Relaxed structures from a DFT study of Li on Zn's site next to a vacancy of Se in ZnSe (F-43m)

They can include metastable forms and reference structures, such as a clean host or a free molecule. Learned potentials proposed many of the starting structures, and made any amorphous part.

A periodic cell (LiSe127Zn127, charge -1), relaxed in HSE06:
255
Lattice="-11.4021 11.4021 11.4021 11.4021 -11.4021 11.4021 11.4021 11.4021 -11.4021" pbc="T T T"
Li 11.356 11.356 -11.314
Zn 10.905 9.064 -8.707
Zn 9.063 10.905 -8.706
Se 9.98 7.192 -7.158
Se 7.191 9.981 -7.158
Se 12.774 9.984 -7.164
Se 9.983 12.774 -7.163
Se 15.65 7.144 -7.137
Se 7.144 15.65 -7.137
Zn 5.699 5.7 -5.686
Zn 17.078 5.717 -5.715
Zn 11.381 5.753 -5.734
Zn 8.528 8.528 -5.699
Zn 14.199 8.581 -5.742
Zn 5.752 11.382 -5.734
Zn 8.58 14.2 -5.742
Zn 5.717 17.078 -5.716
Se 4.27 4.271 -4.271
Se 9.983 4.293 -4.284
Se 15.673 4.28 -4.277
Se 7.116 7.117 -4.251
Se 12.821 7.136 -4.278
Se 4.293 9.983 -4.284
Se 9.978 9.978 -4.283
Se 7.135 12.821 -4.278
Se 4.28 15.674 -4.277
Zn 11.402 2.862 -2.856
Zn 14.245 5.71 -2.857
Zn 11.392 8.562 -2.858
Zn 2.861 11.402 -2.856
Zn 8.561 11.392 -2.858
Zn 5.709 14.246 -2.857
Zn 5.684 2.837 -2.837
Zn 17.108 2.858 -2.848
Zn 2.837 5.685 -2.837
Zn 8.552 5.694 -2.84
Zn 5.693 8.552 -2.84
Zn 2.857 17.109 -2.848
Se 9.977 1.428 -1.429
Se 15.708 1.413 -1.41
Se 7.122 4.268 -1.421
Se 12.839 4.27 -1.421
Se 18.534 4.26 -1.411
Se 4.268 7.122 -1.421
Se 9.981 7.124 -1.419
Se 15.68 7.118 -1.42
Se 1.428 9.978 -1.429
Se 7.124 9.981 -1.419
Se 4.27 12.839 -1.421
Se 1.412 15.708 -1.41
Se 7.118 15.681 -1.42
Se 4.26 18.534 -1.411
Zn 11.401 0.004 0
Zn 2.815 2.816 0.04
Zn 8.544 2.842 0.004
Zn 14.277 2.847 0.003
Zn 19.957 2.781 -0.004
Zn 5.694 5.695 0.004
Zn 11.409 5.697 0.001
Zn 17.108 5.683 0.002
Zn 2.842 8.544 0.004
Zn 14.255 8.546 0.001
Zn 8.551 8.552 0
Zn 0.003 11.402 0
Zn 5.696 11.41 0.001
Zn 2.846 14.277 0.003
Zn 8.545 14.255 0.001
Zn 5.683 17.109 0.002
Zn 2.78 19.958 -0.004
Zn 17.156 0.034 0.063
Zn 0.033 17.157 0.063
Se 4.247 -1.423 1.427
Se 9.974 -1.425 1.423
Se 15.688 -1.424 1.426
Se 1.414 1.415 1.443
Se 7.118 1.419 1.426
Se 12.835 1.421 1.423
Se -1.423 4.247 1.427
Se 15.738 4.217 1.441
Se 4.274 4.274 1.426
Se 9.978 4.27 1.424
Se 1.418 7.118 1.426
Se 7.125 7.125 1.425
Se 12.848 7.105 1.432
Se 4.269 9.979 1.424
Se 9.977 9.977 1.43
Se 1.421 12.836 1.423
Se 7.105 12.848 1.432
Se -1.425 15.689 1.426
Se 4.216 15.739 1.441
Se 18.716 1.253 1.487
Se 1.253 18.716 1.487
Zn 5.674 -2.833 2.839
Zn 17.23 2.732 2.813
Zn 11.406 2.843 2.846
Zn -2.834 5.675 2.839
Zn 8.551 5.697 2.846
Zn 14.294 5.662 2.84
Zn 11.414 8.544 2.845
Zn 5.697 8.552 2.846
Zn 2.843 11.407 2.847
Zn 8.544 11.415 2.845
Zn 5.661 14.294 2.84
Zn 2.732 17.231 2.813
Zn 11.4 -2.845 2.854
Zn 17.11 -2.808 2.895
Zn 2.815 0.028 2.863
Zn 8.542 -0.003 2.851
Zn 14.263 -0.002 2.854
Zn 0.027 2.815 2.863
Zn 5.69 2.847 2.853
Zn 2.846 5.691 2.853
Zn -0.004 8.543 2.851
Zn -2.845 11.401 2.854
Zn -0.003 14.264 2.854
Zn -2.809 17.111 2.895
Se 9.976 -4.274 4.277
Se 15.682 -4.275 4.281
Se 7.12 -1.428 4.278
Se 12.831 -1.424 4.281
Se 4.283 1.427 4.292
Se 9.978 1.421 4.274
Se 15.708 1.411 4.264
Se 1.427 4.284 4.292
Se 7.128 4.275 4.276
Se 12.841 4.261 4.267
Se -1.428 7.121 4.278
Se 4.275 7.128 4.276
Se 9.98 7.122 4.268
Se -4.274 9.977 4.277
Se 1.42 9.978 4.274
Se 7.121 9.981 4.268
Se -1.425 12.832 4.281
Se 4.261 12.842 4.268
Se -4.276 15.683 4.281
Se 1.41 15.709 4.264
Zn 11.397 -5.704 5.708
Zn 8.544 -2.853 5.703
Zn 14.258 -2.85 5.711
Zn 0.024 0.024 5.689
Zn 5.695 -0.002 5.708
Zn 11.405 0.002 5.707
Zn 8.55 2.845 5.698
Zn 14.279 2.838 5.688
Zn 2.851 2.852 5.704
Zn -0.002 5.695 5.708
Zn 5.7 5.701 5.698
Zn 11.415 5.696 5.686
Zn -2.853 8.544 5.703
Zn 2.845 8.55 5.698
Zn 8.557 8.557 5.689
Zn -5.704 11.397 5.708
Zn 0.001 11.406 5.707
Zn 5.696 11.416 5.686
Zn -2.851 14.259 5.711
Zn 2.837 14.279 5.688
Se 7.118 -4.281 7.125
Se 12.829 -4.278 7.129
Se 4.259 -1.431 7.118
Se 9.977 -1.427 7.128
Se 1.435 1.435 7.147
Se 7.13 1.424 7.132
Se 12.835 1.432 7.127
Se -1.432 4.26 7.118
Se 4.281 4.282 7.133
Se 9.986 4.271 7.117
Se -4.282 7.119 7.125
Se 1.424 7.13 7.132
Se 7.13 7.13 7.12
Se 12.831 7.115 7.112
Se -1.428 9.978 7.128
Se 4.271 9.986 7.117
Se 9.977 9.977 7.107
Se -4.279 12.829 7.129
Se 1.432 12.836 7.127
Se 7.115 12.831 7.112
Zn 5.689 -2.852 8.544
Zn -2.853 5.689 8.544
Zn 8.559 5.692 8.532
Zn 5.692 8.559 8.532
Zn 11.456 8.602 8.534
Zn 8.601 11.456 8.534
Zn 8.544 -5.716 8.555
Zn 11.4 -2.858 8.556
Zn 2.853 -0.002 8.554
Zn 8.554 -0.002 8.555
Zn -0.003 2.854 8.554
Zn 5.703 2.851 8.553
Zn 11.413 2.862 8.562
Zn 2.851 5.704 8.553
Zn -5.717 8.545 8.555
Zn -0.002 8.555 8.555
Zn -2.859 11.4 8.556
Zn 2.861 11.414 8.562
Se 12.821 -7.143 9.98
Se 9.976 -4.285 9.977
Se 1.426 -1.428 9.983
Se 7.124 -1.43 9.974
Se -1.429 1.427 9.983
Se 4.281 1.426 9.983
Se 9.981 1.429 9.977
Se 1.425 4.282 9.983
Se 7.132 4.282 9.977
Se -1.43 7.125 9.974
Se 4.281 7.133 9.977
Se 10.004 7.127 9.952
Se -4.285 9.976 9.977
Se 1.429 9.981 9.977
Se 7.127 10.005 9.952
Se 12.795 9.983 9.994
Se -7.144 12.822 9.98
Se 9.982 12.795 9.995
Zn 8.315 8.315 11.176
Zn 11.392 -5.731 11.409
Zn 8.551 -2.86 11.399
Zn -0.001 0 11.402
Zn 5.707 -0.002 11.405
Zn 2.847 2.847 11.402
Zn 8.56 2.856 11.407
Zn -0.003 5.707 11.405
Zn 5.684 5.684 11.404
Zn -2.861 8.551 11.399
Zn 2.856 8.56 11.407
Zn -5.732 11.392 11.408
Se 7.132 -4.285 12.828
Se 4.281 -1.429 12.829
Se 9.977 -1.427 12.825
Se 1.425 1.425 12.831
Se 7.132 1.427 12.829
Se -1.429 4.282 12.829
Se 4.27 4.271 12.835
Se -4.286 7.133 12.828
Se 1.427 7.132 12.829
Se 7.107 7.108 12.86
Zn 5.711 -2.859 14.251
Zn 2.856 -0.002 14.254
Zn 5.707 2.849 14.261
Zn -0.002 2.856 14.254
Zn -2.86 5.711 14.251
Zn 2.849 5.708 14.261
Se 4.288 -4.29 15.672
Se 1.431 -1.43 15.674
Se -1.43 1.432 15.674
Se 4.276 1.426 15.681
Se -4.29 4.288 15.672
Se 1.426 4.277 15.681
Zn 2.862 -2.859 17.099
Zn 0.006 0.007 17.1
Zn 2.841 2.842 17.116
Zn -2.86 2.862 17.1
Se 4.272 -1.426 18.528
Se 1.421 1.421 18.535
Se -1.427 4.272 18.528
Zn 2.814 -0.036 19.986
Zn -0.036 2.814 19.986

A periodic cell (LiSe127Zn127, charge +1), relaxed in DD-r2SCAN (15.6% exact exchange):
255
Lattice="-11.328 11.328 11.328 11.328 -11.328 11.328 11.328 11.328 -11.328" pbc="T T T"
Zn 11.71 8.14 -8.14
Zn 8.14 11.711 -8.14
Se 9.888 7.064 -7.064
Se 7.063 9.888 -7.064
Zn 5.658 5.658 -5.658
Zn 11.333 5.625 -5.625
Zn 8.509 8.51 -5.607
Zn 5.625 11.334 -5.625
Zn 11.318 11.318 -5.617
Se 15.572 4.252 -4.252
Se 12.744 7.084 -4.252
Se 7.083 12.745 -4.252
Se 4.252 15.573 -4.252
Se 4.247 4.247 -4.247
Se 9.901 4.237 -4.237
Se 7.079 7.08 -4.248
Se 4.237 9.902 -4.237
Se 9.914 9.915 -4.218
Zn 5.65 2.824 -2.824
Zn 11.328 2.824 -2.823
Zn 16.997 2.841 -2.841
Zn 2.823 5.651 -2.824
Zn 8.491 5.661 -2.819
Zn 14.164 5.663 -2.829
Zn 5.66 8.492 -2.819
Zn 11.34 8.485 -2.808
Zn 2.823 11.329 -2.823
Zn 8.485 11.341 -2.808
Zn 5.662 14.164 -2.829
Zn 2.84 16.998 -2.841
Se 4.232 1.413 -1.413
Se 9.908 1.415 -1.415
Se 15.578 1.421 -1.421
Se 21.198 1.426 -1.426
Se 1.413 4.233 -1.413
Se 7.074 4.246 -1.417
Se 12.741 4.251 -1.419
Se 4.245 7.075 -1.417
Se 9.91 7.078 -1.413
Se 1.415 9.909 -1.415
Se 7.077 9.911 -1.413
Se 4.25 12.742 -1.419
Se 1.42 15.578 -1.421
Se 1.426 21.198 -1.426
Li 0.167 0.167 -0.167
Zn 5.664 0.011 -0.011
Zn 11.321 0 0
Zn 16.945 -0.01 0.01
Zn 2.821 2.822 0.034
Zn 8.492 2.833 0
Zn 14.153 2.834 -0.005
Zn 0.011 5.665 -0.011
Zn 5.665 5.665 0.002
Zn 11.327 5.662 0.005
Zn 2.833 8.493 0
Zn 8.498 8.498 0.006
Zn 0 11.322 0
Zn 5.662 11.328 0.005
Zn 2.834 14.154 -0.005
Zn -0.01 16.945 0.01
Se 4.262 -1.416 1.416
Se 9.91 -1.414 1.415
Se 15.546 -1.413 1.414
Se 7.079 1.419 1.415
Se 12.741 1.419 1.411
Se 18.387 1.453 1.376
Se 9.909 4.248 1.414
Se -1.416 4.262 1.416
Se 4.255 4.256 1.418
Se 15.561 4.265 1.404
Se 1.418 7.079 1.415
Se 7.082 7.082 1.414
Se 12.74 7.085 1.415
Se -1.415 9.911 1.415
Se 4.248 9.91 1.414
Se 9.913 9.913 1.417
Se 1.418 12.741 1.411
Se 7.084 12.74 1.415
Se -1.414 15.546 1.414
Se 4.264 15.562 1.404
Se 1.453 18.387 1.376
Se 1.426 1.426 1.457
Zn 5.675 -2.83 2.83
Zn 11.321 -2.83 2.83
Zn 16.935 -2.818 2.818
Zn 8.493 0.002 2.827
Zn 14.135 0.013 2.843
Zn 2.881 0.056 2.797
Zn 5.669 2.842 2.83
Zn 11.321 2.832 2.827
Zn 0.055 2.882 2.797
Zn 16.956 2.875 2.828
Zn -2.83 5.676 2.83
Zn 2.841 5.669 2.83
Zn 8.496 5.667 2.828
Zn 14.151 5.676 2.834
Zn 0.001 8.494 2.827
Zn 5.666 8.496 2.828
Zn 11.329 8.502 2.835
Zn -2.83 11.322 2.83
Zn 2.831 11.322 2.827
Zn 8.501 11.33 2.835
Zn 0.012 14.136 2.843
Zn 5.675 14.152 2.834
Zn -2.819 16.936 2.818
Zn 2.874 16.956 2.828
Se 4.247 -4.245 4.245
Se 9.914 -4.246 4.246
Se 15.576 -4.248 4.248
Se 7.084 -1.416 4.248
Se 9.913 1.412 4.243
Se 15.579 1.417 4.244
Se -4.246 4.248 4.245
Se 12.747 4.24 4.238
Se 7.085 4.253 4.249
Se -1.416 7.085 4.248
Se 4.252 7.085 4.249
Se 9.912 7.08 4.243
Se -4.246 9.914 4.246
Se 1.412 9.913 4.243
Se 7.079 9.912 4.243
Se 4.24 12.747 4.238
Se -4.249 15.577 4.248
Se 1.416 15.58 4.244
Se 1.453 -1.376 4.269
Se 12.74 -1.417 4.25
Se 4.272 1.424 4.267
Se -1.376 1.453 4.269
Se 1.423 4.272 4.267
Se -1.418 12.741 4.25
Zn 11.331 5.659 5.644
Zn 5.659 11.331 5.644
Zn 5.669 -5.664 5.664
Zn 11.326 -5.663 5.663
Zn 2.874 -2.828 5.7
Zn 8.5 -2.832 5.662
Zn 14.147 -2.836 5.667
Zn 5.684 0.003 5.669
Zn 11.322 0 5.666
Zn 2.84 2.841 5.659
Zn 8.494 2.824 5.653
Zn 14.157 2.836 5.665
Zn -2.829 2.875 5.7
Zn -5.665 5.669 5.664
Zn 0.003 5.685 5.669
Zn 5.663 5.664 5.659
Zn -2.832 8.5 5.662
Zn 2.823 8.494 5.653
Zn 8.498 8.498 5.652
Zn -5.663 11.326 5.663
Zn 0 11.323 5.666
Zn -2.837 14.148 5.667
Zn 2.836 14.157 5.665
Se 9.909 -7.072 7.072
Se 12.744 -4.253 7.082
Se 7.078 -4.242 7.075
Se 4.264 -1.404 7.095
Se 9.914 -1.418 7.08
Se 1.42 1.421 7.078
Se 7.09 1.419 7.088
Se 12.747 1.414 7.077
Se 9.924 4.234 7.063
Se -1.404 4.265 7.095
Se 4.252 4.252 7.083
Se -4.243 7.079 7.075
Se 1.419 7.09 7.088
Se 7.082 7.083 7.081
Se 12.751 7.061 7.056
Se -7.073 9.91 7.072
Se -1.419 9.914 7.08
Se 4.233 9.924 7.063
Se 9.912 9.912 7.066
Se -4.254 12.745 7.082
Se 1.413 12.747 7.077
Se 7.061 12.752 7.056
Zn 11.383 8.531 8.447
Zn 8.53 11.384 8.447
Zn 11.294 -8.506 8.507
Zn 8.498 -5.659 8.486
Zn 5.675 -2.834 8.504
Zn 11.328 -2.835 8.495
Zn 2.834 0.005 8.502
Zn 8.501 -0.006 8.496
Zn 0.004 2.834 8.502
Zn 5.662 2.829 8.492
Zn 11.332 2.826 8.494
Zn 8.499 5.628 8.453
Zn -2.834 5.676 8.504
Zn 2.829 5.663 8.492
Zn -5.659 8.498 8.486
Zn -0.006 8.501 8.496
Zn 5.628 8.5 8.453
Zn -8.507 11.295 8.507
Zn -2.836 11.329 8.495
Zn 2.825 11.333 8.494
Se 7.061 -7.056 9.904
Se 4.24 -4.238 9.909
Se 9.912 -4.249 9.909
Se 1.418 -1.41 9.915
Se 7.085 -1.415 9.916
Se -1.411 1.419 9.915
Se 4.25 1.419 9.914
Se 9.917 1.413 9.909
Se -4.238 4.241 9.909
Se 1.419 4.251 9.914
Se 7.083 4.252 9.911
Se -7.056 7.062 9.904
Se -1.415 7.085 9.916
Se 4.251 7.084 9.911
Se 9.952 7.059 9.875
Se -4.249 9.913 9.909
Se 1.413 9.918 9.909
Se 7.059 9.952 9.875
Zn 8.14 8.141 10.946
Zn 8.53 -8.446 11.272
Zn 5.659 -5.643 11.325
Zn 2.831 -2.827 11.334
Zn 8.501 -2.834 11.326
Zn 0 0 11.335
Zn 5.662 -0.005 11.328
Zn -2.827 2.832 11.334
Zn 2.823 2.824 11.327
Zn 8.484 2.808 11.315
Zn 5.625 5.625 11.322
Zn -5.644 5.659 11.325
Zn -0.006 5.662 11.328
Zn -8.447 8.531 11.272
Zn -2.835 8.502 11.326
Zn 2.808 8.485 11.315
Se 7.079 -4.243 12.744
Se 4.248 -1.414 12.746
Se 1.415 1.415 12.748
Se 7.077 1.413 12.745
Se -1.414 4.248 12.746
Se -4.244 7.08 12.744
Se 1.412 7.078 12.745
Se 4.237 4.237 12.754
Se 7.064 7.064 12.768
Zn 5.666 -2.828 14.16
Zn 2.833 0.001 14.164
Zn 0 2.833 14.164
Zn 5.66 2.82 14.164
Zn -2.828 5.667 14.16
Zn 2.819 5.661 14.164
Se 4.252 -4.249 15.571
Se 1.418 -1.415 15.577
Se -1.416 1.419 15.577
Se 4.245 1.417 15.581
Se 1.417 4.246 15.581
Se -4.25 4.253 15.571
Zn 2.841 -2.83 16.987
Zn 0.011 0.011 16.991
Zn -2.83 2.842 16.987
Zn 2.823 2.824 17.005
Se 1.413 1.413 18.423

A periodic cell (LiSe127Zn127, charge -1), relaxed in DD-r2SCAN (15.6% exact exchange):
255
Lattice="-11.328 11.328 11.328 11.328 -11.328 11.328 11.328 11.328 -11.328" pbc="T T T"
Li 11.235 11.236 -11.192
Zn 10.827 9.005 -8.662
Zn 9.005 10.828 -8.662
Se 9.919 7.149 -7.114
Se 15.548 7.098 -7.09
Se 7.149 9.919 -7.115
Se 12.685 9.916 -7.121
Se 9.915 12.686 -7.122
Se 7.097 15.549 -7.091
Zn 11.309 5.717 -5.698
Zn 16.967 5.68 -5.678
Zn 8.474 8.475 -5.662
Zn 14.104 8.525 -5.708
Zn 5.717 11.309 -5.699
Zn 8.525 14.105 -5.708
Zn 5.68 16.967 -5.678
Zn 5.663 5.663 -5.649
Se 9.919 4.267 -4.258
Se 4.267 9.919 -4.258
Se 9.913 9.914 -4.255
Se 4.244 4.244 -4.243
Se 15.572 4.252 -4.249
Se 7.072 7.072 -4.225
Se 12.738 7.09 -4.25
Se 7.089 12.739 -4.25
Se 4.252 15.572 -4.249
Zn 5.647 2.82 -2.819
Zn 11.328 2.845 -2.838
Zn 16.998 2.839 -2.829
Zn 2.819 5.648 -2.819
Zn 8.497 5.658 -2.822
Zn 14.153 5.673 -2.838
Zn 5.657 8.497 -2.822
Zn 11.318 8.506 -2.839
Zn 2.844 11.328 -2.838
Zn 8.505 11.319 -2.839
Zn 5.672 14.154 -2.838
Zn 2.839 16.998 -2.829
Se 4.231 1.411 -1.413
Se 9.913 1.42 -1.421
Se 15.606 1.404 -1.401
Se 7.076 4.241 -1.412
Se 12.756 4.243 -1.411
Se 18.413 4.232 -1.401
Se 4.241 7.077 -1.412
Se 9.916 7.078 -1.409
Se 15.578 7.072 -1.41
Se 1.42 9.913 -1.421
Se 7.078 9.917 -1.409
Se 4.242 12.756 -1.411
Se 1.404 15.606 -1.4
Se 7.071 15.579 -1.41
Se 4.232 18.414 -1.401
Zn 11.327 0.004 -0.001
Zn 2.793 2.794 0.039
Zn 8.488 2.824 0.004
Zn 14.184 2.828 0.003
Zn 19.829 2.763 -0.005
Zn 16.997 5.646 0.003
Zn 5.656 5.657 0.004
Zn 11.335 5.66 0.002
Zn 2.823 8.489 0.003
Zn 8.496 8.496 0.001
Zn 14.162 8.49 0.001
Zn 0.004 11.328 -0.001
Zn 5.659 11.336 0.002
Zn 2.828 14.185 0.003
Zn 8.49 14.163 0.001
Zn 5.646 16.998 0.003
Zn 2.762 19.83 -0.005
Zn 17.045 0.033 0.061
Zn 0.033 17.046 0.061
Se 4.22 -1.413 1.418
Se 15.587 -1.415 1.417
Se 1.401 1.402 1.431
Se 7.072 1.409 1.416
Se 12.752 1.412 1.414
Se -1.414 4.22 1.418
Se 4.244 4.245 1.415
Se 9.913 4.242 1.414
Se 15.638 4.187 1.432
Se 1.409 7.072 1.416
Se 7.078 7.079 1.415
Se 12.765 7.058 1.423
Se 4.241 9.914 1.414
Se 9.912 9.912 1.421
Se 1.412 12.752 1.414
Se 7.058 12.766 1.423
Se -1.416 15.587 1.417
Se 4.187 15.639 1.432
Se 18.597 1.243 1.477
Se 1.242 18.597 1.477
Zn 5.638 -2.815 2.821
Zn 11.326 -2.826 2.836
Zn 2.795 0.028 2.843
Zn 8.487 -0.003 2.832
Zn 14.171 -0.002 2.835
Zn 17.121 2.712 2.795
Zn 0.027 2.795 2.843
Zn 5.652 2.828 2.834
Zn 11.332 2.825 2.828
Zn -2.815 5.638 2.821
Zn 14.203 5.624 2.821
Zn 2.827 5.652 2.834
Zn 8.495 5.66 2.827
Zn -0.004 8.487 2.832
Zn 5.659 8.496 2.827
Zn 11.341 8.488 2.827
Zn -2.827 11.327 2.836
Zn 2.824 11.332 2.828
Zn 8.488 11.341 2.827
Zn -0.003 14.171 2.835
Zn 5.623 14.203 2.821
Zn 2.712 17.121 2.795
Zn 17 -2.789 2.876
Zn -2.79 17.001 2.876
Se 9.912 -4.246 4.25
Se 9.913 1.412 4.247
Se 15.606 1.402 4.236
Se 7.081 4.247 4.247
Se 12.758 4.234 4.24
Se 4.246 7.081 4.247
Se 9.915 7.075 4.24
Se -4.247 9.913 4.25
Se 1.411 9.913 4.247
Se 7.075 9.916 4.24
Se 4.233 12.758 4.239
Se 1.401 15.607 4.236
Se 15.581 -4.246 4.253
Se 7.075 -1.419 4.251
Se 12.748 -1.414 4.253
Se 4.255 1.417 4.264
Se 1.416 4.255 4.263
Se -1.419 7.075 4.251
Se -1.415 12.748 4.253
Se -4.247 15.581 4.253
Zn 11.341 5.659 5.649
Zn 5.658 11.341 5.648
Zn 11.323 -5.668 5.672
Zn 8.489 -2.834 5.666
Zn 14.166 -2.831 5.674
Zn 0.023 0.024 5.651
Zn 5.658 -0.002 5.671
Zn 11.331 0.002 5.67
Zn 2.832 2.833 5.666
Zn 8.494 2.828 5.661
Zn 14.186 2.819 5.651
Zn -0.003 5.658 5.671
Zn 5.663 5.664 5.66
Zn -2.835 8.489 5.666
Zn 2.827 8.494 5.661
Zn 8.502 8.502 5.651
Zn -5.668 11.323 5.672
Zn 0.002 11.331 5.67
Zn -2.831 14.166 5.674
Zn 2.819 14.187 5.651
Se 7.073 -4.254 7.08
Se 12.746 -4.25 7.083
Se 4.23 -1.423 7.07
Se 9.913 -1.418 7.082
Se 1.425 1.425 7.1
Se 7.083 1.415 7.086
Se 12.752 1.423 7.08
Se -1.424 4.23 7.07
Se 9.92 4.245 7.072
Se 4.253 4.254 7.086
Se -4.255 7.073 7.08
Se 1.414 7.084 7.086
Se 7.084 7.084 7.073
Se 12.747 7.069 7.066
Se -1.419 9.913 7.082
Se 4.244 9.921 7.072
Se 9.912 9.912 7.061
Se -4.251 12.746 7.083
Se 7.069 12.747 7.066
Se 1.423 12.753 7.08
Zn 8.49 -5.68 8.5
Zn 5.651 -2.834 8.487
Zn 11.326 -2.839 8.5
Zn 2.835 -0.003 8.498
Zn 8.499 -0.002 8.5
Zn -0.003 2.835 8.498
Zn 5.666 2.833 8.497
Zn 11.339 2.843 8.506
Zn -2.835 5.651 8.487
Zn 2.833 5.667 8.497
Zn 8.503 5.658 8.478
Zn -5.681 8.49 8.5
Zn -0.002 8.499 8.5
Zn 5.657 8.503 8.478
Zn 11.383 8.546 8.479
Zn -2.84 11.327 8.5
Zn 2.843 11.34 8.506
Zn 8.545 11.383 8.479
Se 12.738 -7.096 9.915
Se 9.911 -4.257 9.912
Se 1.417 -1.419 9.919
Se 7.077 -1.42 9.908
Se -1.419 1.418 9.919
Se 4.254 1.417 9.917
Se 9.916 1.42 9.912
Se 1.416 4.254 9.917
Se 7.086 4.255 9.912
Se -1.421 7.078 9.908
Se 4.254 7.087 9.912
Se 9.94 7.084 9.889
Se -4.257 9.912 9.912
Se 1.419 9.916 9.912
Se 7.083 9.941 9.889
Se 12.707 9.92 9.934
Se 9.92 12.708 9.934
Zn 8.267 8.268 11.111
Zn 11.318 -5.694 11.334
Zn 8.495 -2.841 11.325
Zn -0.001 0 11.329
Zn 5.67 -0.002 11.33
Zn 2.829 2.829 11.328
Zn 8.505 2.838 11.333
Zn 5.648 5.649 11.33
Zn -0.003 5.67 11.33
Zn -2.842 8.495 11.325
Zn 2.837 8.505 11.333
Zn -5.694 11.318 11.334
Se 7.086 -4.256 12.745
Se 4.253 -1.419 12.745
Se 9.912 -1.418 12.741
Se 1.416 1.416 12.747
Se 7.086 1.418 12.745
Se -1.419 4.254 12.745
Se -4.257 7.086 12.745
Se 1.418 7.086 12.745
Se -1.418 9.912 12.741
Se 4.244 4.244 12.751
Se 7.063 7.063 12.779
Zn 5.673 -2.84 14.158
Zn 2.837 -0.001 14.161
Zn -0.002 2.838 14.161
Zn 5.67 2.831 14.168
Zn -2.84 5.674 14.159
Zn 2.831 5.671 14.168
Se 4.26 -4.261 15.571
Se 1.422 -1.42 15.572
Se -1.42 1.422 15.572
Se 4.249 1.417 15.579
Se 1.417 4.25 15.579
Se -4.262 4.261 15.571
Zn 2.843 -2.84 16.989
Zn 0.006 0.006 16.989
Zn -2.84 2.844 16.989
Zn 2.823 2.824 17.005
Se 4.242 -1.416 18.41
Se 1.412 1.412 18.413
Se -1.416 4.242 18.41
Zn 2.792 -0.034 19.86
Zn -0.034 2.792 19.86
